Within r2SCAN, Sc2MgGaC in P4/mmm, #123 is found to have a permittivity at 633 nm (ε1) of 1.3 and a permittivity at 633 nm (ε2) of 13.